{"compound": "InGaSe3", "space_group": "C2/m", "system": "neutral Se vacancy (2-fold site), 30-atom cell", "method": "HSE06+D3(BJ)", "theoretical largest energy gap near the Fermi level [eV]": 1.167, "theoretical gap between the highest occupied and lowest unoccupied levels [eV]": 1.167}
{"compound": "ZrTa5Al2C4", "space_group": "P-3m1", "system": "Hf substituting for Ta (site 3 of 3), 1 in 20", "method": "r2SCAN meta-GGA", "density of states within about 0.4 eV of the Fermi energy [states/eV per atom]": 0.259}